| Compound | Space group | Functional | ΔHf [eV/atom] |
|---|---|---|---|
| Ba₈Cu₅AuZn₂ | No. 42 | DFT (PBEsol) | -0.1 |